Q: What does r2SCAN give for the Mössbauer hyperfine parameters of 193Ir in Ca3IrSn3 (space group #12)?
A: The quadrupole splitting (QS) at the Ir site is 2.47 mm/s, the principal component of the electric field gradient at the iridium site is 15.3 ×10²¹ V/m² and the asymmetry parameter η of the Ir EFG tensor is 0.54.

Q: What does r²SCAN+rVV10 give for the Mössbauer hyperfine parameters of 197Au in LaAuSbS (space group #166)?
A: The quadrupole splitting (QS) at the Au site is 2.09 mm/s, the principal component of the electric field gradient at the gold site is 19.7 ×10²¹ V/m² and the asymmetry parameter η of the Au EFG tensor is 0.00.

Q: What does r2SCAN give for a neutral vacant Y site (Va_Y) in Sr6YRh(BO3)6 (space group #148) (yttrium-rich environment)?
A: The formation energy without structural relaxation is 15.11 eV.

Q: What does r²SCAN with HSE06 band edges give for interstitial N in Ga2AlN3 (space group Imm2)?
A: The luminescence peak if a centre of charge 0 captures a hole radiatively is 0.84 eV and the luminescence band width at room temperature for capture of a hole by the defect with charge 0 is 0.83 eV.

Task: estimate the HSE06 result for a chemically disordered alloy of CuGaxB1−xSe2 (x = 0.5) (space group #122).
Answer: calculated band gap bowing parameter 1.07 eV

Task: estimate the r²SCAN with HSE06 band edges result for Nb on Ti's site in Zn2TiO4 (space group P4322) (in the growth that favours it most) (remark: further charges may be stable).
Answer: formation energy (E_F = E_g/2) -0.79 eV

Q: What does r²SCAN + spin-orbit coupling give for Fe3Ni2Pt4 (space group #12)?
A: The Ni orbital moment for magnetization along [3 0 −1] is 0.034 μB and the m_orb(Ni) for M ∥ b is 0.024 μB.

Task: estimate the r²SCAN with HSE06 band edges result for B replacing Al (B_Al) in alpha-Al2O3 (space group #167) (optimal growth conditions for forming the defect).
Answer: E_form at the VBM (q = +3) 0.43 eV, E_form at the VBM (q = +2) 0.88 eV and E_form at the VBM (q = +1) 0.19 eV

Q: What does r2SCAN give for the 193Ir Mössbauer spectrum of La4IrGa3 (space group Pmm2)?
A: The quadrupole splitting (QS) at the Ir site is -3.99 mm/s, the principal component of the electric field gradient at the iridium site is -25.9 ×10²¹ V/m² and the asymmetry parameter η of the Ir EFG tensor is 0.07.

Task: estimate the r²SCAN with HSE06 band edges result for Nb replacing Ti (Nb_Ti) in CsNaTiO3 (space group #63) (optimal growth conditions for forming the defect) (remark: further charges may be stable).
Answer: formation energy (E_F = E_g/2) -0.72 eV

Task: estimate the r²SCAN + spin-orbit coupling result for TiMnAs2 (space group #164).
Answer: orbital moment μ_L of Mn for spins parallel to the c axis 0.013 μB and orbital moment μ_L of Mn for spins parallel to the a axis 0.020 μB

Task: estimate the r2SCAN result for CeMgPd (space group #189).
Answer: unscreened Drude plasma frequency ħω_p 2.83 eV, lowest principal unscreened plasma frequency 2.60 eV, energy of the lowest-lying plasmon 10.66 eV, Q_LSP (−ε′/ε″) at 633 nm 0.55, total solar absorptance of an opaque surface 40 % and daylight transmittance of a 10 nm film 34 %

Task: estimate the r²SCAN+rVV10 with HSE06 band edges result for Pm-3n Mo3Si(110) on R3m GeTe(11-20) (remark: this method failed a lab check: a barrier's change between two metals on one substrate).
Answer: p-type SBH -0.13 eV

Q: What does HSE06 + spin-orbit coupling give for GaN/In0.25Al0.6875Ga0.0625N on GaN(0001) (remark: the electron barrier from the first layer into the second missed its lab check)?
A: The electron barrier from GaN into In0.25Al0.6875Ga0.0625N is -0.043 eV.

Q: What does r2SCAN give for amorphous Ba2Nb2O7/GaN (remark: a learned potential made the glass)?
A: The mass density of the insulator is 4.522 g/cm^3 and the gate dielectric optical permittivity ε_opt is 3.285.

Q: What does r2SCAN give for TaFeGe (space group P4/nmm)?
A: The maximum magnon velocity is 19 km/s and the min. magnon speed is 14 km/s.

Task: estimate the r²SCAN+rVV10 with HSE06 band edges result for Gd replacing Ga (Gd_Ga) in Ga5As3Se3 (space group #25) (2g (0, 0.34, 0.01), in the defect's most favourable growth limit).
Answer: E_form at the VBM (q = +1) 1.56 eV and E_form at the VBM (q = 0) 1.65 eV

Q: What does r2SCAN give for the 193Ir Mössbauer spectrum of CoIrGaAl (space group F-43m)?
A: The quadrupole splitting (QS) at the Ir site is 0.12 mm/s, the principal component of the electric field gradient at the iridium site is 0.79 ×10²¹ V/m² and the asymmetry parameter η of the Ir EFG tensor is 0.00.

Q: What does HSE06 + spin-orbit coupling give for Ti2Pt2GaSb (space group I-42d)?
A: The undoped electrical conductivity over relaxation time at 600 K is 2.6e-05 ×10¹⁸ per Ω m s.

Task: estimate the r2SCAN result for Ba2AuGa4Ge3 (space group P-4m2).
Answer: principal component of the electric field gradient at the gold site -14.5 ×10²¹ V/m² and asymmetry parameter η of the Au EFG tensor 0.00

Q: What does r²SCAN+rVV10 shifted to the HSE06 gap give for C19H15ClN2O (space group #2)?
A: The reciprocal dispersive power is 6.9.

Q: What does r²SCAN + spin-orbit coupling give for electrons in Ba3SrGe2 (space group Ibam) (remark: The undoped crystal's own electrons and holes change the coefficient by 10 μV/K or more up to 10¹⁸ per cm³ at 300 K, up to 10¹⁹ at 600 K and up to 10²⁰ at 900 K, and the second set's often at heavier doping and lower temperature too. Those values hang on the gap, and on giving electrons and holes the same relaxation time. r2SCAN usually makes a gap too narrow. HSE06 gives these bands a gap of 0.24 eV)?
A: The thermopower at 600 K for a doping level of 1e+21 cm⁻³ is -79 μV/K.

Q: What does HSE06 give for Cu2CrO4 (space group Fd-3m)?
A: The largest absolute integrated magnetization in any Cr atomic sphere is 1.64 μB and the largest absolute integrated magnetization in any Cu atomic sphere is 0.77 μB.

Task: estimate the r²SCAN + spin-orbit coupling result for VCuSn4 (space group #124).
Answer: magnetocrystalline anisotropy constant -0.11 MJ/m³ and magnetic anisotropy energy (MAE) -0.087 meV per magnetic atom